## Hf2ZrTiO8 (space group Pmm2), 3 GPa
r2SCAN meta-GGA results
distance from titanium to the furthest atom in its first coordination sphere: 1.965 Å
volumetric strain: -1.647 %

## HfTi3N4 (space group Cmmm)
r2SCAN meta-GGA results
distance from titanium to the furthest atom in its first coordination sphere: 2.160 Å